{"compound": "Sr₂Au₄In₃Al", "space_group": "P-4m2", "method": "DFT-r2SCAN", "resistivity–mean free path product along the worst axis [×10⁻¹⁶ Ω m²]": 35.3}
{"compound": "La3Ir2Pd2Sn4", "space_group": "Immm", "method": "DFT-r2SCAN", "resistivity–mean free path product along the worst axis [×10⁻¹⁶ Ω m²]": 33.5}
{"compound": "Mg2Ga6Sn", "space_group": "Imm2", "method": "DFT-r2SCAN", "resistivity–mean free path product along the worst axis [×10⁻¹⁶ Ω m²]": 18.7}
{"compound": "BaPd5Bi2", "space_group": "Immm", "method": "DFT-r2SCAN", "resistivity–mean free path product along the worst axis [×10⁻¹⁶ Ω m²]": 30.9}
{"compound": "Y₂GaGe", "space_group": "Amm2", "method": "DFT-r2SCAN", "resistivity–mean free path product along the worst axis [×10⁻¹⁶ Ω m²]": 151}
{"compound": "La₃Sc₄Ga₄", "space_group": "Immm", "method": "DFT-r2SCAN", "resistivity–mean free path product along the worst axis [×10⁻¹⁶ Ω m²]": 61.1, "current spin polarisation P [%]": 29}
{"compound": "CePd₂Sn₂", "space_group": "P2₁/m", "method": "DFT-r2SCAN", "resistivity–mean free path product along the worst axis [×10⁻¹⁶ Ω m²]": 23.3}
{"compound": "Ag8In2Sn", "space_group": "C2/m", "method": "DFT-r2SCAN", "resistivity–mean free path product along the worst axis [×10⁻¹⁶ Ω m²]": 13.0}
{"compound": "W3Al2GeSi3", "space_group": "C2", "method": "DFT-r2SCAN", "resistivity–mean free path product along the worst axis [×10⁻¹⁶ Ω m²]": 31.3}
{"compound": "La₂Ni₄ZnSn₃", "space_group": "P-4m2", "method": "DFT-r2SCAN", "resistivity–mean free path product along the worst axis [×10⁻¹⁶ Ω m²]": 25.0}
{"compound": "Ca₅Ag₃", "space_group": "I4/mcm", "method": "DFT-r2SCAN", "resistivity–mean free path product along the worst axis [×10⁻¹⁶ Ω m²]": 24.7}
{"compound": "La₅Au₄Zn", "space_group": "P4/mmm", "method": "DFT-r2SCAN", "resistivity–mean free path product along the worst axis [×10⁻¹⁶ Ω m²]": 19.0}